First-principles data

crystal & symmetry & functional & result \\
\hline
C$_8$H$_8$Cl$_2$O$_6$ & P2$_1$/c & r2SCAN+rVV10 shifted to the HSE06 gap & direct absorption onset at α = 1 μm⁻¹ 3.82 eV; calculated excess of the optical onset over the energy gap 0.00 eV; direct absorption onset at α = 10 μm⁻¹ 4.00 eV; direct contribution to the absorption coefficient at 589 nm 0.00 per μm; limiting efficiency of a 0.5-micrometre-thick solar cell based on the direct absorption spectrum 0.2 % \\
PbCoPaO$_5$ & C2/c & r2SCAN+U & calculated band gap 1.58 eV \\